First-principles data

Compound & Symmetry & Case & Method & Remark & Result \\
\hline
4H-carborundum & P6_3mc, No. 186 & B on the Si site neighboring S on the C site (B_Si–S_C), lowest formation energy configuration for each q & hybrid DFT (HSE06) & its two charges lie on unlike sites or axes; not checked against measurements & (+1/0) charge transition level above the VBM at -1.5% hydrostatic volume change 2.984 eV; (+1/0) charge transition level above the VBM at +1.5% hydrostatic volume change 2.948 eV; thermodynamic transition level ε(+1/0) relative to the valence band maximum under -2% biaxial strain in the (001) plane 2.831 eV; thermodynamic transition level ε(+1/0) relative to the valence band maximum under +2% biaxial strain in the (001) plane 2.867 eV; (+1/0) charge transition level above the VBM at -1% strain under uniaxial stress along [100], most favorable defect orientation 2.901 eV; (+1/0) charge transition level above the VBM at +1% strain under uniaxial stress along [100], most favorable defect orientation 2.932 eV \\
HfZrO4 (hafnium zirconate) & Pc, No. 7 & Sr on the Hf site neighboring Ta on the Hf site (Sr_Hf–Ta_Hf), alloy with ordered site occupancies, energetically preferred defect structure taken separately for each charge & hybrid DFT (HSE06) & the supercell may bias an open shell's anisotropy; its two charges lie on unlike sites or axes; not checked against measurements & (-1/-2) charge transition level above the VBM at -1.5% hydrostatic volume change 5.104 eV; (-1/-2) charge transition level above the VBM at +1.5% hydrostatic volume change 4.996 eV; thermodynamic transition level ε(-1/-2) relative to the valence band maximum under -2% biaxial strain in the (001) plane 5.110 eV; thermodynamic transition level ε(-1/-2) relative to the valence band maximum under +2% biaxial strain in the (001) plane 5.005 eV; Fermi level above EV at which the stable charge state changes between -1 and -2, at -1% strain under uniaxial stress along [100] 5.026 eV; Fermi level above EV at which the stable charge state changes between -1 and -2, at +1% strain under uniaxial stress along [100] 5.064 eV \\